Computed values

Task: estimate the r2SCAN on r2SCAN+rVV10 geometries result for a surface F atom (bonded to 2 Hf; 1.4 Å below the adsorbate-free surface's top heavy atom) beside intact adsorbed Sn(NMe2)4 on fluorinated m-HfO₂(1̄11) at a coverage of 18.3 F atoms nm⁻² (surface concentration Γ = 0.76 nm⁻²) (remark: the surface is metastable, as it has a lower form; a bond of the surface opens).
Answer: net Bader charge of the fluorine atom in the ground state -0.72 e and F Bader charge (core-hole state, incl. hole charge) 0.01 e